Computed values

| crystal | system | functional | remark | result |
|---|---|---|---|---|
| SiO₂(101) (α-cristobalite, single SiOH: 4.9 nm⁻²) | surface O atom (bonded to Si, and to Ni of the adsorbate; level with the adsorbate-free surface's top heavy atom) beside the adsorbed product of the step O-H* + NiCp2 → O-Ni(C5H5)* + CpH, adsorbate coverage of 0.61 per nm² | PBEsol ΔSCF on r²SCAN+rVV10 geometries | its lab check passed, but had no case like this; the product may have lower forms | binding energy E_b of the oxygen 1s level with respect to the vacuum level of the surface without adsorbates (calibrated to one measured line) 536.76 eV; O 1s chemical shift referenced to the substrate's own O 1s line -1.19 eV |
| hydroxylated (0001) surface of α-Al₂O₃ with a bridging OH density of 15.3 nm⁻² | surface O atom (bonded to 2 Al, and to Al of the adsorbate; accepting an H bond from O; 0.1 Å above the adsorbate-free surface's top heavy atom) beside the adsorbed product of the step O-H* + AlH3(NEtMe2) → O-AlH2(NEtMe2)* + H2, adsorbate coverage of 0.73 per nm² | HSE06 ΔSCF on r²SCAN+rVV10 geometries | its lab check passed, but had no case like this; the product may have lower forms | binding energy E_b of the oxygen 1s level with respect to the vacuum level of the surface without adsorbates (calibrated to one measured line) 533.92 eV; O 1s chemical shift referenced to the substrate's own O 1s line -0.23 eV |
| amorphous HfO₂ with 6.7 OH groups/nm² | surface O atom (bonded to H and Hf, and to Hf of the adsorbate; 0.1 Å above the adsorbate-free surface's top heavy atom) beside reacted Hf(NEtMe)4 (turned into C12H33HfN4 (with H from the slab, on O)), adsorbate coverage of 0.42 per nm² | PBEsol ΔSCF on r²SCAN+rVV10 geometries | its lab check passed, but had no case like this; one small patch, and a learned potential made the glass; other products may be lower | binding energy E_b of the oxygen 1s level with respect to the vacuum level of the surface without adsorbates (calibrated to one measured line) 536.07 eV; O 1s chemical shift referenced to the substrate's own O 1s line 1.56 eV |
| bare m-ZrO₂(1̄11) surface | surface O atom (bonded to H and 2 Zr; 0.1 Å above the adsorbate-free surface's top heavy atom) beside reacted H2Se (split into HSe (on Zr) and H (on O)), adsorbate coverage of 0.75 per nm² | HSE06 ΔSCF on r²SCAN+rVV10 geometries | its lab check passed, but had no case like this; other products may be lower | binding energy E_b of the oxygen 1s level with respect to the vacuum level of the surface without adsorbates (calibrated to one measured line) 536.72 eV; O 1s chemical shift referenced to the substrate's own O 1s line 1.54 eV |
| W(110)/m-HfO₂(010)/W(110) stack with 5.6 extra O atoms per nm² | O atom (bonded to 1 W at 2.10 Å and 2 Hf at 2.13 to 2.17 Å; 2.5 Å from the defect's centre; 2.2 Å into the monoclinic HfO2(010) from the electrode's outer plane) at an O vacancy (3.9 Å into the monoclinic HfO2(010) from the electrode's outer plane) in a stack | PBEsol ΔSCF on r²SCAN geometries | atoms' shifts narrowly missed their lab check; one small model of the interface; includes a wider rearrangement of the stack; the oxide's binding energies are probably too high | O 1s core-electron binding energy (CEBE) from the Fermi level, with one-line calibration to experiment 530.25 eV |
| amorphous Ta₂O₅ with 4.7 OH groups/nm² | O atom (bonded to C, and to Ta of the surface) of intact adsorbed acetic acid, adsorbate coverage of 0.79 per nm² | r²SCAN ΔSCF on r²SCAN+rVV10 geometries | its lab check passed, but had no case like this; one small patch, and a learned potential made the glass; the surface is metastable, as it has a lower form; at best metastable, as a reacted form is lower | binding energy E_b of the oxygen 1s level with respect to the vacuum level of the surface without adsorbates (calibrated to one measured line) 537.39 eV; O 1s chemical shift referenced to the substrate's own O 1s line 2.16 eV; O 1s initial-state shift vs. the substrate line 0.83 eV; final-state component of the O 1s CLS (referenced to the substrate line) 1.33 eV |
| hydroxylated wurtzite ZnO(101̄0) bearing terminal OH, bridging OH and H₂O at 3.0, 3.0 and 3.0 per nm² respectively | surface O atom (bonded to H and Zn, and to Hf of the adsorbate; accepting an H bond from O; 0.1 Å above the adsorbate-free surface's top heavy atom) beside the adsorbed product of the step O-H* + Hf(NMe2)4 → O-Hf(NMe2)3* + HNMe2, adsorbate coverage of 0.75 per nm² | r²SCAN ΔSCF on r²SCAN+rVV10 geometries | its lab check passed, but had no case like this; the product may have lower forms | binding energy E_b of the oxygen 1s level with respect to the vacuum level of the surface without adsorbates (calibrated to one measured line) 536.64 eV; O 1s chemical shift referenced to the substrate's own O 1s line 1.69 eV; O 1s initial-state shift vs. the substrate line 0.56 eV; final-state component of the O 1s CLS (referenced to the substrate line) 1.13 eV |
| orthorhombic-phase Hf₀.₅Zr₀.₅O₂ with TiN(111) top and bottom electrodes | added O atom (bonded to 6 Ti at 2.13 to 2.25 Å; 1.2 Å into the electrode from the electrode's outer plane that the polarization points towards) at O on N's site (1.2 Å into the electrode from the electrode's outer plane that the polarization points towards) in a stack | LAK ΔSCF on r²SCAN geometries | atoms' shifts narrowly missed their lab check; one small model of the interface; the stack's own moments are left out | O 1s core-electron binding energy (CEBE) from the Fermi level, with one-line calibration to experiment 531.76 eV |
| adsorbate-free In₂O₃(111) in the bixbyite structure | surface O atom (bonded to 2 In, and to Si of the adsorbate; 0.2 Å above the adsorbate-free surface's top heavy atom) beside reacted SiHCl3 (split into Cl2HSi (on O) and Cl (on In)), adsorbate coverage of 0.56 per nm² | PBEsol ΔSCF on r²SCAN+rVV10 geometries | its lab check passed, but had no case like this; other products may be lower | binding energy E_b of the oxygen 1s level with respect to the vacuum level of the surface without adsorbates (calibrated to one measured line) 536.81 eV; O 1s chemical shift referenced to the substrate's own O 1s line 1.70 eV |
| clean hexagonal La₂O₃(0001) | surface O atom (bonded to 3 La, and to B of the adsorbate; 0.1 Å above the adsorbate-free surface's top heavy atom) beside reacted B2H6 (rearranged), adsorbate coverage of 0.83 per nm² | r²SCAN ΔSCF on r²SCAN+rVV10 geometries | its lab check passed, but had no case like this; other products may be lower; a little less sure, as it converged slowly | binding energy E_b of the oxygen 1s level with respect to the vacuum level of the surface without adsorbates (calibrated to one measured line) 534.91 eV |
| bare (010) β-Ga₂O₃ | surface O atom (bonded to 2 Ga, and to Hf of the adsorbate; 0.1 Å below the adsorbate-free surface's top heavy atom; one of 2 alike) beside reacted HfCl4 (split into Cl3Hf (on Ga and O) and Cl (on Ga)), adsorbate coverage of 0.73 per nm² | PBEsol ΔSCF on r²SCAN+rVV10 geometries | its lab check passed, but had no case like this; the surface is metastable, as it has a lower form; other products may be lower | binding energy E_b of the oxygen 1s level with respect to the vacuum level of the surface without adsorbates (calibrated to one measured line) 536.13 eV; O 1s chemical shift referenced to the substrate's own O 1s line -0.29 eV |
| amorphous Al₂O₃ sandwiched between Mo(110) electrodes with 6.2 additional O atoms/nm² | O atom (bonded to 1 B at 1.37 Å and 1 Al at 1.77 Å with an angle of 119°; bonded to the added B; 2.5 Å into the amorphous Al2O3 from the electrode's outer plane) at interstitial B (1.2 Å outside the electrode's outer plane) in a stack | PBEsol ΔSCF on r²SCAN geometries | atoms' shifts narrowly missed their lab check; one small model of the interface; the stack has a lower, rebuilt form; includes a wider rearrangement of the stack; atoms move off their sites; the oxide's binding energies are probably too high | O 1s core-electron binding energy (CEBE) from the Fermi level, with one-line calibration to experiment 531.41 eV |